Relaxed structures from a DFT study of these cases:
- an O vacancy with added 2 H near the interface of monoclinic HfO2(001) on amorphous SiO2
- an O vacancy near the interface of monoclinic HfO2(001) on amorphous SiO2

They can include metastable forms and reference structures, such as a clean host or a free molecule. Learned potentials proposed many of the starting structures, and made any amorphous part.

A periodic cell (H2Hf50O177Si39, charge +4), relaxed in r2SCAN:
268
Lattice="11.4649 0 0 0.1224 11.5557 0 0 0 26.6217" pbc="T T T"
O 10.494 1.828 0.103
O 0.511 4.076 0.055
O 2.915 8.636 0.13
O 7.946 8.829 0.081
O 3.455 11.33 0.085
O 1.19 6.729 0.236
O 6.192 4.155 0.293
O 2.809 2.307 0.51
O 9.631 5.329 0.473
O 0.616 9.316 0.542
O 7.474 0.249 0.622
Hf 5.703 11.403 0.64
O 5.488 6.995 0.758
Hf 3.579 6.776 0.966
Hf 10.015 9.018 0.958
Hf 0.798 2.238 1.2
Hf 7.796 4.494 1.23
Hf 9.145 0.784 1.39
Hf 4.753 3.191 1.352
Hf 2.435 10.113 1.549
Hf 0.135 5.581 1.56
Hf 6.847 8.002 1.648
O 1.212 0.32 1.781
O 8.333 2.688 1.824
O 3.643 4.893 1.769
O 5.865 9.734 1.882
O 10.647 7.356 2.005
O 5.502 1.464 2.363
O 10.158 10.698 2.419
O 0.933 3.781 2.537
O 7.772 6.178 2.454
O 3.316 8.361 2.595
O 10.837 1.756 2.735
O 8.632 8.685 2.719
O 6.321 4.035 2.817
O 1.688 6.276 2.822
O 3.878 10.977 2.79
O 3.562 2.85 3.23
O 10.316 5.105 3.207
O 8.158 0.557 3.288
O 1.27 9.743 3.285
O 5.92 7.593 3.495
Hf 0.234 0.004 3.632
Hf 7.162 2.295 3.652
Hf 2.65 4.619 3.661
Hf 9.514 6.974 3.681
Hf 4.868 9.354 3.728
Hf 4.003 1.062 4.006
Hf 10.882 3.357 4.117
Hf 6.344 5.699 4.131
Hf 1.798 7.936 4.105
Hf 8.701 10.312 4.081
O 1.963 0.793 4.415
O 8.881 3.02 4.525
O 4.344 5.412 4.471
O 6.69 10.042 4.469
O 11.248 7.558 4.578
O 5.891 1.316 5.05
O 1.327 3.633 5.097
O 8.236 5.934 5.103
O 10.579 10.545 5.078
O 3.675 8.244 5.17
O 11.163 1.468 5.333
O 6.618 3.786 5.376
O 2.083 6.083 5.413
O 8.974 8.401 5.38
O 4.399 10.718 5.361
O 3.625 2.046 5.921
O 10.523 4.427 5.932
O 1.398 8.989 5.931
O 8.315 11.338 5.945
O 5.985 6.609 6.053
Hf 1.622 1.751 6.236
Hf 8.513 4.072 6.293
Hf 3.962 6.374 6.33
Hf 10.888 8.656 6.305
Hf 6.316 10.99 6.265
Hf 9.94 0.432 6.7
Hf 5.353 2.756 6.684
Hf 0.799 5.076 6.727
Hf 7.719 7.376 6.736
Hf 3.148 9.654 6.715
O 4.371 4.528 7.112
O 6.761 9.166 7.12
O 2.169 11.448 7.053
O 9.061 2.279 7.201
O 11.374 6.893 7.258
O 6.268 1.071 7.696
O 1.668 3.387 7.705
O 8.609 5.699 7.736
O 10.918 10.297 7.697
O 4.044 7.974 7.779
O 0.138 1.311 7.925
O 7.057 3.649 7.958
O 2.468 5.943 8.035
O 4.815 10.55 7.955
O 9.383 8.231 8.066
O 2.033 9.295 8.537
O 8.872 0.099 8.583
O 4.326 2.445 8.575
O 11.129 4.713 8.598
O 6.7 7.091 8.666
Hf 1.138 11.114 8.816
Hf 7.939 1.895 8.885
Hf 3.347 4.22 8.904
Hf 5.713 8.85 8.916
Hf 10.287 6.552 8.996
Hf 4.769 0.608 9.274
Hf 0.154 2.902 9.289
Hf 7.131 5.247 9.308
Hf 2.565 7.545 9.399
Hf 9.402 9.839 9.368
O 2.76 0.275 9.669
O 5.133 4.97 9.754
O 7.428 9.585 9.787
O 9.649 2.37 10.018
O 0.568 7.063 10.011
O 6.659 0.857 10.318
O 2.01 3.154 10.267
O 8.984 5.482 10.325
O 11.306 10.104 10.307
O 4.463 7.779 10.39
O 0.477 1.013 10.455
O 7.325 3.391 10.511
O 2.879 5.577 10.629
O 5.144 10.237 10.574
O 9.748 7.997 10.824
O 4.379 1.574 11.12
O 2.172 8.768 11.137
O 11.26 3.899 11.222
O 9.028 10.957 11.28
Hf 2.359 1.341 11.397
Hf 9.22 3.842 11.444
Hf 4.824 5.917 11.526
O 6.799 6.191 11.464
Hf 7.043 10.498 11.635
Hf 10.714 0.012 11.707
Hf 0.222 8.189 11.697
Hf 6.199 2.23 11.805
Hf 3.907 9.349 11.929
Hf 1.56 4.598 11.964
O 2.724 11.028 12.321
O 5.188 3.962 12.438
Hf 8.414 7.114 12.364
O 7.471 8.822 12.46
O 1.586 6.795 12.646
O 2.634 2.958 12.746
O 8.004 2.881 12.923
O 4.159 7.548 12.941
O 0.134 10.051 12.865
O 7.169 0.609 13.025
O 0.801 0.826 13.021
O 9.38 5.069 13.044
O 5.277 10.638 13.122
O 10.579 7.175 13.222
O 3.399 5.215 13.279
O 9.74 1.017 13.518
Si 4.021 3.415 13.506
Si 1.496 10.845 13.453
O 4.939 1.852 13.571
O 0.474 4.745 13.624
Si 2.893 6.731 13.598
Si 8.196 1.569 13.84
H 10.507 1.43 13.943
Si 10.648 5.647 13.896
O 2.201 9.395 14.011
Si 4.96 0.301 14.187
O 7.974 6.909 14.319
O 3.46 0.104 14.791
O 3.803 3.49 15.079
O 2.669 7.161 15.141
H 0.736 0.67 15.308
O 1.226 11.332 15.279
O 7.965 1.761 15.416
Si 2.049 8.62 15.449
O 5.861 0.332 15.523
O 10.501 5.501 15.522
Si 8.063 7.302 15.85
O 0.523 8.485 15.913
O 9.355 8.309 16.079
Si 2.772 11.191 16.083
Si 6.648 1.464 16.385
O 6.712 7.934 16.403
Si 4.425 3.685 16.544
O 2.807 9.633 16.463
O 5.821 2.844 16.595
O 4.528 5.28 16.753
O 8.431 6.087 16.913
Si 10.717 8.45 16.884
Si 9.94 5.576 17.019
O 2.852 0.563 17.31
O 4.407 7.818 17.528
O 3.33 3.139 17.59
O 10.979 6.877 17.681
Si 5.928 8.374 17.742
O 7.025 0.835 17.808
O 6.171 9.96 17.832
O 2.264 6.293 17.887
Si 3.912 6.306 17.854
O 10.667 9.706 17.853
O 10.111 4.38 18.065
Si 2.896 1.804 18.364
Si 0.926 6.515 18.748
Si 6.967 11.05 18.735
O 1.383 1.929 18.85
O 6.435 7.714 19.133
O 8.487 10.6 19.128
Si 10.098 10.497 19.19
O 10.723 0.373 19.276
O 4.563 5.849 19.254
O 4 1.472 19.446
O 0.49 5.225 19.57
O 1.003 7.858 19.567
Si 10.603 4.305 19.658
Si 0.271 1.468 19.935
Si 5.866 6.473 20.017
O 6.005 11.262 20.009
O 10.874 2.816 20.166
O 7.088 5.439 20.187
O 10.619 9.568 20.402
O 1.794 10.111 20.508
Si 4.796 0.732 20.646
O 9.568 4.981 20.665
Si 0.645 8.976 20.676
O 1.054 0.943 21.254
O 5.727 1.812 21.362
Si 8.123 5.07 21.389
O 5.31 6.876 21.48
O 3.621 0.05 21.553
Si 2.16 11.237 21.643
O 7.654 3.634 22.013
O 5.125 4.247 21.978
O 0.661 8.381 22.161
Si 6.16 3.04 22.297
O 8.164 6.256 22.505
Si 4.953 5.745 22.59
O 1.719 10.599 23.078
O 3.477 5.858 23.163
Si 0.787 9.3 23.495
O 6.033 2.442 23.803
O 5.976 5.87 23.832
Si 7.378 6.641 23.895
O 10.797 9.759 23.987
O 7.109 8.198 24.196
O 10.169 0.667 24.311
O 11.169 2.994 24.415
O 1.745 4.545 24.392
O 8.3 10.42 24.492
O 3.533 1.433 24.572
Si 3.217 5.136 24.598
O 10.791 5.549 24.734
O 1.399 8.382 24.652
Si 9.829 10.748 24.805
Si 4.829 2.414 24.865
O 4.204 3.89 24.944
Si 0.33 4.341 25.058
Si 11.085 1.612 25.198
O 8.21 6.047 25.151
Si 7.284 9.413 25.262
O 1.134 1.111 25.679
Si 9.712 6.24 25.714
O 5.952 10.198 25.697
O 3.432 6.177 25.756
Si 2.773 1.105 25.967
O 10.169 7.743 25.999
Si 1.412 8.209 26.243
O 5.253 1.816 26.337
O 9.991 10.765 26.429

A periodic cell (H2Hf50O177Si39, charge +4), relaxed in r2SCAN:
268
Lattice="11.4649 0 0 0.1224 11.5557 0 0 0 26.6217" pbc="T T T"
O 10.493 1.829 0.105
O 0.514 4.071 0.055
O 2.918 8.63 0.134
O 7.953 8.836 0.098
O 3.456 11.323 0.089
O 1.192 6.72 0.24
O 6.183 4.149 0.289
O 2.806 2.3 0.51
O 9.64 5.319 0.494
O 0.619 9.308 0.544
O 7.475 0.253 0.621
Hf 5.704 11.405 0.648
O 5.497 6.993 0.762
Hf 3.589 6.773 0.971
Hf 10.02 9.014 0.968
Hf 0.797 2.233 1.202
Hf 7.787 4.492 1.227
Hf 9.146 0.781 1.392
Hf 4.748 3.186 1.351
Hf 0.139 5.575 1.567
Hf 2.437 10.107 1.552
Hf 6.853 8 1.659
O 1.213 0.315 1.784
O 8.331 2.687 1.822
O 3.643 4.889 1.771
O 5.871 9.733 1.889
O 10.651 7.352 2.011
O 5.501 1.461 2.36
O 10.158 10.693 2.423
O 0.936 3.775 2.539
O 7.775 6.172 2.458
O 3.319 8.358 2.598
O 10.838 1.75 2.738
O 8.637 8.678 2.736
O 6.32 4.034 2.813
O 1.691 6.273 2.827
O 3.88 10.973 2.791
O 3.563 2.845 3.231
O 10.328 5.106 3.222
O 8.157 0.552 3.29
O 1.272 9.738 3.287
O 5.92 7.589 3.499
Hf 0.357 11.553 3.636
Hf 7.163 2.293 3.65
Hf 2.652 4.616 3.665
Hf 9.522 6.97 3.692
Hf 4.87 9.351 3.733
Hf 4.002 1.058 4.008
Hf 10.887 3.351 4.12
Hf 6.35 5.695 4.132
Hf 1.8 7.932 4.109
Hf 8.704 10.31 4.09
O 1.964 0.784 4.419
O 8.883 3.016 4.52
O 4.349 5.409 4.471
O 6.694 10.031 4.479
O 11.251 7.563 4.583
O 5.891 1.311 5.047
O 1.331 3.629 5.098
O 8.241 5.931 5.106
O 10.581 10.544 5.082
O 3.676 8.243 5.173
O 11.166 1.467 5.34
O 6.618 3.781 5.369
O 2.085 6.079 5.412
O 8.984 8.397 5.409
O 4.402 10.718 5.363
O 3.624 2.04 5.919
O 10.525 4.409 5.94
O 1.399 8.983 5.935
O 8.316 11.338 5.95
O 5.993 6.608 6.056
Hf 1.623 1.738 6.246
Hf 8.514 4.064 6.289
Hf 3.967 6.37 6.327
Hf 10.896 8.645 6.325
Hf 6.318 10.985 6.271
Hf 9.942 0.433 6.7
Hf 5.352 2.748 6.677
Hf 0.802 5.066 6.726
Hf 3.148 9.659 6.719
Hf 7.726 7.367 6.751
O 4.374 4.522 7.11
O 6.781 9.165 7.135
O 2.162 11.444 7.064
O 9.052 2.273 7.198
O 11.347 6.867 7.247
O 6.264 1.068 7.692
O 1.669 3.375 7.706
O 8.608 5.684 7.734
O 10.91 10.299 7.702
O 4.055 7.972 7.777
O 0.134 1.301 7.94
O 7.046 3.641 7.949
O 2.473 5.938 8.022
O 4.82 10.541 7.958
O 9.395 8.215 8.138
O 2.034 9.292 8.523
O 8.87 0.105 8.588
O 4.318 2.435 8.566
O 11.148 4.704 8.61
O 6.7 7.075 8.672
Hf 1.123 11.1 8.845
Hf 7.924 1.9 8.886
Hf 3.339 4.204 8.896
Hf 5.736 8.847 8.923
Hf 10.285 6.517 9.014
Hf 4.761 0.605 9.278
Hf 0.153 2.884 9.304
Hf 7.119 5.222 9.3
Hf 2.594 7.548 9.369
Hf 9.417 9.882 9.383
O 2.747 0.262 9.674
O 5.117 4.947 9.764
O 7.452 9.555 9.81
O 9.64 2.397 10.002
O 0.576 7.124 9.951
O 6.657 0.851 10.306
O 2.01 3.141 10.274
O 8.956 5.431 10.308
O 11.316 10.05 10.32
O 4.484 7.761 10.385
O 0.443 1.002 10.484
O 7.316 3.373 10.501
O 2.85 5.578 10.618
O 5.171 10.236 10.567
O 9.785 7.866 11.016
O 4.376 1.564 11.121
O 2.219 8.787 11.093
O 11.261 3.896 11.242
O 9.058 10.89 11.285
Hf 2.347 1.317 11.411
Hf 9.216 3.812 11.464
Hf 4.776 5.896 11.529
O 6.763 6.18 11.478
Hf 0.28 8.283 11.607
Hf 7.067 10.523 11.641
Hf 6.19 2.233 11.813
Hf 10.675 0.119 11.854
Hf 3.96 9.344 11.922
Hf 1.558 4.582 11.961
O 2.777 10.98 12.314
Hf 8.305 7.1 12.374
O 5.161 3.96 12.452
O 7.415 8.825 12.496
O 1.54 6.84 12.621
O 2.622 2.957 12.748
O 4.139 7.542 12.939
O 0.143 10.066 12.89
O 7.16 0.682 12.966
O 0.925 0.814 12.999
O 7.941 2.999 12.952
O 9.496 5.229 12.959
O 5.294 10.636 13.131
O 3.352 5.233 13.248
O 9.755 1.189 13.298
Si 1.54 10.835 13.444
Si 4.01 3.381 13.513
O 4.888 1.837 13.579
Si 2.85 6.747 13.579
O 10.669 7.259 13.619
O 0.529 4.762 13.678
Si 8.285 1.615 13.758
Si 10.68 5.573 14.009
O 2.203 9.373 14.022
Si 4.942 0.289 14.198
O 7.965 6.863 14.357
H 10.81 7.871 14.358
O 3.447 0.061 14.815
O 3.811 3.539 15.08
O 2.641 7.148 15.139
H 0.606 0.619 15.23
O 1.182 11.316 15.248
O 8.003 1.733 15.351
O 5.864 0.335 15.513
Si 2.04 8.612 15.46
O 10.457 5.337 15.599
Si 8.055 7.266 15.885
O 0.488 8.436 15.89
O 9.386 8.246 16.085
Si 2.697 11.202 16.085
Si 6.702 1.469 16.326
O 6.727 7.937 16.434
O 5.87 2.856 16.541
Si 4.471 3.691 16.535
O 2.732 9.643 16.497
O 4.568 5.286 16.778
Si 10.725 8.402 16.936
O 8.421 6.07 16.969
Si 9.911 5.515 17.097
O 2.729 0.593 17.303
O 4.417 7.826 17.547
O 3.393 3.131 17.591
O 10.988 6.825 17.702
O 7.063 0.848 17.766
Si 5.936 8.393 17.767
O 6.193 9.976 17.836
O 2.29 6.275 17.924
Si 3.942 6.304 17.877
O 10.692 9.673 17.873
O 10.074 4.346 18.164
Si 2.9 1.816 18.361
Si 7.007 11.079 18.711
Si 0.949 6.476 18.783
O 1.418 2.025 18.914
O 8.53 10.629 19.106
O 6.449 7.739 19.158
Si 10.136 10.512 19.194
O 10.794 0.373 19.254
O 4.6 5.859 19.279
O 4.013 1.4 19.403
O 0.508 5.187 19.602
O 0.985 7.833 19.58
Si 10.613 4.28 19.739
Si 0.31 1.473 19.96
Si 5.896 6.493 20.046
O 6.072 11.286 20.007
O 10.876 2.788 20.244
O 7.133 5.475 20.219
O 10.643 9.59 20.416
O 1.829 10.075 20.514
Si 4.821 0.72 20.629
Si 0.658 8.965 20.689
O 9.603 4.979 20.753
O 1.095 0.91 21.261
O 5.707 1.84 21.338
Si 8.139 5.075 21.437
O 3.661 0.02 21.544
O 5.332 6.894 21.506
Si 2.201 11.205 21.645
O 7.65 3.633 22.028
O 5.128 4.267 21.977
O 0.662 8.368 22.171
Si 6.149 3.047 22.294
Si 4.956 5.757 22.605
O 8.172 6.248 22.564
O 1.756 10.572 23.081
O 3.475 5.87 23.165
Si 0.803 9.289 23.504
O 6.014 2.435 23.793
O 5.966 5.864 23.859
Si 7.367 6.632 23.942
O 10.82 9.766 23.997
O 7.102 8.19 24.227
O 10.165 0.666 24.316
O 11.181 2.986 24.414
O 1.728 4.575 24.385
O 8.312 10.404 24.496
O 3.523 1.421 24.57
Si 3.209 5.141 24.597
O 10.763 5.533 24.74
O 1.406 8.363 24.658
Si 9.838 10.743 24.812
Si 4.814 2.408 24.86
O 4.182 3.882 24.93
Si 0.323 4.34 25.061
Si 11.086 1.608 25.201
O 8.187 6.038 25.208
Si 7.289 9.415 25.278
O 1.131 1.097 25.684
Si 9.704 6.231 25.737
O 5.957 10.202 25.704
O 3.44 6.173 25.762
Si 2.77 1.094 25.97
O 10.164 7.735 26.007
Si 1.417 8.2 26.249
O 5.245 1.813 26.332
O 9.997 10.762 26.436

A periodic cell (H2Hf50O177Si39, charge +4), relaxed in r2SCAN:
268
Lattice="11.4649 0 0 0.1224 11.5557 0 0 0 26.6217" pbc="T T T"
O 0.506 4.081 0.045
O 10.491 1.833 0.097
O 2.905 8.643 0.112
O 7.94 8.83 0.068
O 3.448 11.335 0.071
O 1.181 6.735 0.217
O 6.19 4.161 0.282
O 2.802 2.311 0.499
O 9.624 5.338 0.459
O 0.608 9.321 0.526
O 7.469 0.252 0.615
Hf 5.697 11.407 0.631
O 5.478 7 0.75
Hf 10.008 9.023 0.947
Hf 3.568 6.782 0.951
Hf 0.794 2.243 1.193
Hf 7.793 4.499 1.22
Hf 4.749 3.199 1.343
Hf 9.14 0.788 1.383
Hf 0.129 5.587 1.548
Hf 2.426 10.117 1.534
Hf 6.839 8.007 1.637
O 1.204 0.324 1.772
O 8.329 2.693 1.814
O 3.632 4.897 1.751
O 5.857 9.738 1.869
O 10.641 7.362 1.994
O 5.495 1.469 2.354
O 7.765 6.183 2.444
O 10.153 10.701 2.41
O 0.925 3.787 2.526
O 3.307 8.367 2.579
O 10.834 1.758 2.733
O 8.625 8.689 2.709
O 6.314 4.04 2.804
O 1.681 6.283 2.806
O 3.87 10.983 2.774
O 3.556 2.857 3.219
O 10.308 5.108 3.193
O 8.154 0.562 3.279
O 1.262 9.747 3.273
O 5.914 7.601 3.485
Hf 0.229 0.007 3.628
Hf 7.157 2.3 3.64
Hf 2.641 4.625 3.649
Hf 9.507 6.978 3.67
Hf 4.857 9.36 3.715
Hf 3.993 1.067 3.994
Hf 10.878 3.362 4.109
Hf 6.337 5.705 4.118
Hf 1.787 7.941 4.092
Hf 8.697 10.316 4.072
O 1.956 0.797 4.407
O 8.876 3.021 4.518
O 4.336 5.424 4.451
O 6.683 10.052 4.452
O 11.239 7.558 4.572
O 5.883 1.323 5.035
O 1.32 3.639 5.083
O 8.229 5.94 5.094
O 10.575 10.55 5.074
O 3.662 8.254 5.155
O 11.16 1.475 5.343
O 4.387 10.726 5.346
O 6.613 3.794 5.359
O 2.073 6.088 5.396
O 8.966 8.407 5.369
O 3.617 2.046 5.908
O 10.514 4.437 5.919
O 1.385 8.99 5.92
O 8.31 11.343 5.936
O 5.976 6.614 6.039
Hf 1.617 1.746 6.24
Hf 6.309 10.994 6.246
Hf 8.506 4.075 6.282
Hf 3.951 6.388 6.31
Hf 10.878 8.655 6.302
Hf 9.933 0.433 6.701
Hf 5.346 2.764 6.662
Hf 0.791 5.077 6.714
Hf 7.712 7.38 6.726
Hf 3.127 9.67 6.705
O 4.361 4.538 7.086
O 6.747 9.167 7.098
O 2.134 11.446 7.053
O 9.065 2.288 7.198
O 11.369 6.896 7.259
O 6.263 1.079 7.673
O 1.653 3.387 7.685
O 8.602 5.701 7.729
O 10.909 10.295 7.702
O 4.026 7.983 7.764
O 7.049 3.653 7.943
O 4.807 10.557 7.931
O 0.122 1.3 7.963
O 2.455 5.951 8.016
O 9.372 8.229 8.055
O 4.318 2.457 8.542
O 2.017 9.303 8.528
O 8.863 0.105 8.575
O 11.12 4.711 8.59
O 6.69 7.094 8.654
Hf 7.936 1.903 8.877
Hf 3.344 4.232 8.875
Hf 5.706 8.856 8.895
Hf 1.108 11.107 8.854
Hf 10.269 6.548 8.991
Hf 4.779 0.621 9.233
Hf 0.128 2.904 9.294
Hf 7.131 5.248 9.299
Hf 2.554 7.55 9.381
Hf 9.4 9.842 9.364
O 2.75 0.312 9.624
O 5.125 4.976 9.739
O 7.408 9.598 9.762
O 9.637 2.361 10.027
O 0.55 7.068 10.024
O 1.998 3.181 10.23
O 6.651 0.869 10.291
O 8.979 5.465 10.321
O 11.286 10.093 10.332
O 4.447 7.801 10.372
O 0.465 1.019 10.548
O 7.321 3.396 10.496
O 2.874 5.606 10.601
O 5.122 10.263 10.551
O 9.72 8 10.802
O 4.383 1.615 11.06
O 2.153 8.799 11.107
O 11.249 3.908 11.216
Hf 2.406 1.396 11.327
O 9.015 10.914 11.253
O 6.79 6.204 11.444
Hf 9.204 3.825 11.472
Hf 4.818 5.932 11.506
Hf 7.017 10.515 11.612
Hf 0.199 8.256 11.658
Hf 10.609 0.095 11.797
Hf 6.202 2.246 11.802
Hf 1.532 4.656 11.923
Hf 3.882 9.368 11.896
Hf 8.398 7.134 12.343
O 2.66 11.071 12.268
O 5.175 3.979 12.425
O 7.431 8.834 12.442
O 1.58 6.846 12.626
O 2.602 3.017 12.7
O 7.934 2.918 12.927
O 4.154 7.574 12.916
O 0.167 10.194 12.924
O 7.123 0.631 12.957
O 9.38 5.107 13.029
O 5.188 10.651 13.114
O 0.955 0.957 13.156
O 3.391 5.246 13.249
O 10.573 7.227 13.199
O 9.754 1.121 13.333
O 4.834 1.853 13.521
Si 3.988 3.454 13.474
Si 1.577 10.87 13.517
O 0.477 4.795 13.601
Si 2.886 6.761 13.571
Si 8.261 1.542 13.747
H 0.63 1.562 13.834
Si 10.648 5.695 13.87
O 2.242 9.395 13.997
Si 4.832 0.323 14.152
O 7.979 6.931 14.303
O 3.278 0.114 14.721
O 3.773 3.515 15.049
O 2.675 7.163 15.128
O 7.934 1.651 15.33
Si 2.082 8.625 15.443
O 1.181 11.349 15.377
O 5.698 0.356 15.506
O 10.519 5.556 15.5
Si 8.069 7.309 15.835
H 0.38 11.023 15.816
O 0.537 8.539 15.884
O 9.362 8.321 16.072
Si 2.74 11.206 16.122
Si 6.62 1.449 16.297
O 6.716 7.93 16.391
O 5.84 2.864 16.508
Si 4.439 3.694 16.498
O 2.831 9.638 16.467
O 4.543 5.289 16.719
O 8.443 6.096 16.898
Si 10.729 8.455 16.863
Si 9.954 5.591 16.994
O 2.991 0.544 17.333
O 4.411 7.814 17.515
O 3.363 3.143 17.561
O 6.991 0.832 17.731
O 10.998 6.904 17.663
Si 5.931 8.369 17.73
Si 3.924 6.298 17.83
O 10.698 9.765 17.778
O 6.17 9.954 17.81
O 2.275 6.29 17.864
O 10.138 4.403 18.044
Si 2.943 1.818 18.357
Si 0.947 6.531 18.732
Si 6.962 11.067 18.681
O 1.411 1.897 18.793
O 6.439 7.706 19.119
Si 10.103 10.522 19.14
O 8.495 10.63 19.063
O 4.575 5.832 19.227
O 10.738 0.389 19.252
O 4.016 1.551 19.487
O 1.034 7.88 19.539
Si 10.62 4.322 19.639
O 0.498 5.254 19.566
Si 0.301 1.478 19.898
Si 5.872 6.46 19.998
O 6.009 11.289 19.961
O 10.917 2.832 20.127
O 7.096 5.431 20.174
O 10.616 9.562 20.329
O 1.789 10.133 20.48
Si 4.817 0.748 20.643
Si 0.646 8.994 20.644
O 9.576 4.975 20.651
O 1.081 0.965 21.224
O 5.766 1.787 21.391
Si 8.132 5.071 21.378
O 3.637 0.043 21.529
O 5.306 6.861 21.457
Si 2.172 11.25 21.621
O 7.669 3.64 22.015
O 5.133 4.231 21.966
O 0.645 8.407 22.132
Si 6.179 3.038 22.305
O 8.168 6.266 22.485
Si 4.955 5.732 22.571
O 3.479 5.846 23.144
O 1.721 10.612 23.052
Si 0.783 9.317 23.474
O 6.046 2.459 23.817
O 5.98 5.867 23.811
Si 7.378 6.647 23.877
O 10.796 9.78 23.968
O 7.1 8.202 24.181
O 10.155 0.68 24.305
O 11.164 3.002 24.406
O 1.742 4.549 24.382
O 8.295 10.421 24.48
O 3.535 1.442 24.562
Si 3.215 5.141 24.587
O 1.391 8.394 24.63
O 10.791 5.557 24.722
Si 9.822 10.757 24.795
Si 4.83 2.423 24.864
O 4.201 3.898 24.942
Si 0.327 4.347 25.049
O 8.21 6.054 25.131
Si 11.079 1.62 25.19
Si 7.277 9.416 25.25
O 1.129 1.115 25.663
O 3.428 6.193 25.736
Si 9.709 6.248 25.7
O 5.948 10.204 25.686
Si 2.768 1.11 25.954
O 10.165 7.752 25.984
Si 1.403 8.216 26.222
O 5.248 1.822 26.335
O 9.984 10.77 26.419
